First-principles data

Within r2SCAN+rVV10 with HSE06 band edges, Fm-3m Ag(110) on F-43m AlAs(110) (remark: this method failed a lab check: a barrier's change between two metals on one substrate) is found to have an electron barrier height of 0.99 eV and a hole barrier height of 0.99 eV.
the NbCo2Ga/3C-SiC(110) interface was studied in r2SCAN with HSE06 band edges (remark: this method failed its lab check), where its electron barrier height equals 0.70 eV and its hole barrier height equals 1.52 eV.
Within r2SCAN+rVV10 with HSE06 band edges, I4/mmm MoSi2(001) on Pbca HfO2(010) (remark: this method failed a lab check: a barrier's change between two metals on one substrate) is found to have an electron barrier height of 0.86 eV and a hole barrier height of 5.15 eV.
Within r2SCAN with hybrid band edges, the GaN–a-Ti0.6Ga0.4O1.1N0.47 interface (remark: a learned potential made the glass; this method failed a lab check: barrier for electrons) is found to have a conduction-band offset ΔEc (barrier for electrons) of 0.505 eV.
β-Mg2V2O7(001) covered by tetragonal MnPd(101) was studied in r2SCAN+rVV10 with HSE06 band edges (remark: this method failed a lab check: a barrier's change between two metals on one substrate), where its electron barrier height equals 0.47 eV and its hole barrier height equals 3.76 eV.
Within r2SCAN with HSE06 band edges, the Be5Au/Ga2AsSb(001) interface (remark: this method failed its lab check) is found to have an electron barrier height of -0.09 eV and a hole barrier height of 0.50 eV.
Within r2SCAN+rVV10 with HSE06 band edges, rhombohedral CaMgC2O6(10-14) covered by bcc Nb(100) (remark: this method failed a lab check: a barrier's change between two metals on one substrate) is found to have an electron barrier height of 1.99 eV and a hole barrier height of 5.21 eV.
Within DFT-r2SCAN, TiN(001) on Si(001) (remark: an idealized interface; this method failed its lab check) is found to have an n-type SBH of 0.54 eV and a valence-band Schottky barrier of 0.24 eV.
P in place of Si at the interface of TiC(111) on 4H-SiC(000-1) (3.05×10¹⁴ per cm²) was studied in DFT-r2SCAN (remark: a nearly equal site gives another shift; the Fermi level reaches a band edge; the cell has a built-in field; an idealized interface; this method failed its lab check on Si and Ge), where its n-type SBH equals -0.08 eV and its valence-band Schottky barrier equals 2.68 eV.
Within r2SCAN+rVV10 with HSE06 band edges, Pm-3m SmRh(110) on Fd-3m ZnFe2O4(110) (remark: this method failed a lab check: a barrier's change between two metals on one substrate; 4f levels left out) is found to have an electron barrier height of 0.86 eV and a hole barrier height of 2.03 eV.
the GeO2(100) (rutile structure)–Ag(001) interface was studied in r2SCAN+rVV10 with HSE06 band edges, where its electron barrier height equals -0.30 eV.
the NiSi/GaN(10-10) interface was studied in r2SCAN with HSE06 band edges (remark: this method failed its lab check), where its electron barrier height equals 0.15 eV and its hole barrier height equals 3.00 eV.